| compound | symmetry | system | theory | hole mass (harmonic mean over directions) [m_e] |
|---|---|---|---|---|
| orthorhombic GeHgSe₄Sr | No. 40 | under 1 GPa | r²SCAN | 0.591 |